Simulation summary

DFT (r2SCAN) predicts that a Zn atom (bonded to 4 O and 1 H; to 4 O without the defect; 1.84 Å from the defect) at an O vacancy holding two H (charge 0; as two H on metals; the missing O was bonded to 2 In, 1 Ga and 1 Zn; nearest metals In at 2.1 Å, In at 2.1 Å, Ga at 2.3 Å, Zn at 2.8 Å and Ga at 3.3 Å) in a-In–Ga–Zn–O with cation ratio In:Ga:Zn = 3:1:2 (remark: such values missed their lab check; a learned potential made the glass; includes a lasting rearrangement of the glass) has a ⁶⁷Zn NQCC (C_Q) of -34.2 MHz and an EFG tensor asymmetry of 0.68.
r2SCAN with semicore states gives a Zn atom (bonded to 4 O at 1.91 to 1.99 Å) in amorphous ternary oxide containing indium and zinc in a mole ratio of 1 to 3 (no defects, quench #1) (remark: such values missed their lab check; a learned potential made the glass) a ⁶⁷Zn NQCC (C_Q) of -11.3 MHz.